Crystal; Symmetry; Case; Functional; Remark; Specific surface energy [J/m2]
MnNi5(10-10); P-62m; slab thickness = 14.8 Å; HSE06; doubtful: it includes the strain energy of another functional's geometry; 1.49
TiNbRu3Al(0 1 0); Amm2; slab thickness = 8.6 Å; PBEsol; -; 2.74